{"compound": "orthorhombic Ti3AlB4", "space_group": "No. 47", "system": "indium atom occupying an aluminum lattice site (In_Al), 1 out of 4", "method": "PET-MAD-S 1.6 (machine-learned potential)", "substitution energy [eV]": 0.95}
{"compound": "rhombohedral RbHoS2(11-20) surface", "space_group": "No. 166", "system": "film 6.0 angstroms in thickness", "method": "DFT (PBEsol)", "remark": "not the ground state", "surface energy γ [J/m^2]": 0.68}
{"compound": "SrIn2P2", "space_group": "R-3m", "system": "(11-20) surface, 8.2 Å film", "method": "HSEsol", "electron affinity χ [eV]": 2.85}
{"compound": "tetragonal LaNbPO", "space_group": "No. 129", "method": "SevenNet-l3i5 (machine-learned potential)", "atomic volume [Å³/atom]": 19.2}
{"compound": "tetragonal ordered Ba0.5Ca0.5(101) surface", "space_group": "No. 129", "system": "film 8.3 angstroms in thickness", "method": "r2SCAN+SOC", "remark": "doubtful: it includes the strain energy of another functional's geometry", "surface energy γ [J/m^2]": 0.44}
{"compound": "OsAl", "system": "(110) film, about 11 Å thick, with Fe for the outermost Os", "method": "r2SCAN meta-GGA", "magnetic moment per atom [μB per atom]": 0.53}
{"compound": "triclinic InGa6As4Sb3", "space_group": "No. 1", "system": "neutral antimony vacancy (V_Sb) (site 1 of 3), 28-atom cell, μi = μi(pure element)", "method": "r2SCAN meta-GGA", "energy of formation [eV]": 2.82}
{"compound": "orthorhombic MgLaNO", "space_group": "No. 29", "system": "gallium atom occupying a magnesium lattice site (Ga_Mg), 1 out of 8", "method": "r2SCAN+D3(BJ)", "calculated widest DOS gap near the Fermi level EF [eV]": 1.262, "calculated ε(lowest unoccupied) − ε(highest occupied) [eV]": 0.000}
{"compound": "orthorhombic ordered TiW0.5Mo0.5S4", "space_group": "No. 25", "system": "neutral molybdenum antisite on the titanium site (Mo_Ti) (site 1 of 2), 24-atom host supercell", "method": "DFT-LDA", "N(E) within ~0.4 eV of EF [states/eV per atom]": 0.539}
{"compound": "tetragonal BaZn3Ga4", "space_group": "No. 123", "system": "cadmium atom occupying a gallium lattice site (Cd_Ga), 1 out of 16", "method": "HSE06 hybrid DFT", "N(E) within ~0.4 eV of EF [states/eV per atom]": 0.340}
{"compound": "monoclinic ordered Hf0.5Zr0.5Br2Cl", "space_group": "No. 5", "method": "r2SCAN+D3(BJ)", "density [g cm⁻³]": 4.690, "average nearest-neighbour interatomic distance [Å]": 2.590, "a-axis length [Å]": 6.703, "b-axis lattice constant [Å]": 11.45, "cell parameter along the c axis [Å]": 6.091, "cell angle beta (conventional cell) [deg]": 90.30}
{"compound": "tetragonal GeSi2(110) surface", "space_group": "No. 141", "system": "H-capped slab of thickness 6.9 Å", "method": "HISS", "ionisation energy [eV]": 5.85}
{"compound": "wolframite-type gallium orthotantalate(001) surface", "space_group": "No. 13", "system": "film 9.9 angstroms in thickness", "method": "r2SCAN meta-GGA", "ionisation energy [eV]": 7.24}
{"compound": "hexagonal Zr3Pt2PdZn3", "space_group": "No. 189", "method": "SOGGA", "remark": "doubtful: it includes the strain energy of another functional's geometry", "heat of formation [eV atom⁻¹]": -0.74}
{"compound": "Sc4ZrZn", "space_group": "P4/mmm", "method": "HSE06 hybrid DFT", "N(E) within ~0.4 eV of EF [states/eV per atom]": 0.822}
{"compound": "fergusonite LaNbO4", "space_group": "C2/c", "system": "S substituting for O (site 2 of 2), 1 in 16", "method": "DFT (PBEsol)", "a-axis length [Å]": 7.643, "b-axis lattice constant [Å]": 11.74, "cell parameter along the c axis [Å]": 5.425, "mean nearest-neighbor distance dNN of the dopant site [Å]": 2.347, "volume change per atom [%]": 4.492}
{"compound": "Rh2PtIn", "space_group": "I4/mmm", "method": "PET-OMAD-S (machine-learned potential)", "lowest zone-centre optic mode frequency (negative when imaginary) [cm-1]": 129.2}
{"compound": "monoclinic ReMo2WB8", "space_group": "No. 6", "method": "DFT-LDA", "remark": "doubtful: it includes the strain energy of another functional's geometry", "ΔE_mix vs. R3m MoWB4 and R3m ReMoB4 [meV per atom]": -6.265}
{"compound": "rhombohedral LaNiCuGa(11-20) surface", "space_group": "No. 160", "system": "film 10.5 angstroms in thickness", "method": "r2SCAN meta-GGA", "workfunction [eV]": 3.55}
{"compound": "TiVN2", "space_group": "P4/mmm", "method": "optPBE-vdW", "aggregate shear-wave velocity VS [km s⁻¹]": 5.440, "Debye characteristic temperature from elastic data [K]": 857.3}
{"compound": "tetragonal SrRu2GeP", "space_group": "No. 107", "system": "neutral oxygen in an interstitial position (O_i), 25-atom cell, μi = μi(pure element)", "method": "r2SCAN meta-GGA", "energy of formation [eV]": -2.87}
{"compound": "tetragonal YRhAu2", "space_group": "No. 119", "method": "OFR2", "remark": "doubtful: it includes the strain energy of another functional's geometry", "heat of formation [eV atom⁻¹]": -0.63}
{"compound": "tetragonal Co2Ge (dicobalt germanide)", "space_group": "No. 129", "system": "neutral cobalt antisite on the germanium site (Co_Ge), Co-rich case, periodic cell with 24 atoms", "method": "r2SCAN meta-GGA", "remark": "doubtful: it includes the strain energy of another functional's geometry", "energy of formation [eV]": 1.06}
{"compound": "monoclinic ZrSSe", "space_group": "No. 10", "system": "two-dimensional (2D) nanosheet, thickness of 3 layers", "method": "r2SCAN+D3(BJ)", "ionisation energy [eV]": 6.20}